compound & space group & functional & net magnetic moment [μB per atom] \\
\hline
orthorhombic distrontium silicide & Pnma & r2SCAN+rVV10 & 0.00 \\
cubic antiperovskite Ca$_{3}$PN & - & r2SCAN+rVV10 & 0.00 \\
mercury indium selenide (HgIn$_{2}$Se$_{4}$) & P3m1 & r2SCAN+rVV10 & 0.00 \\
TiSnS$_{3}$ & P-31m & r2SCAN+rVV10 & 0.00 \\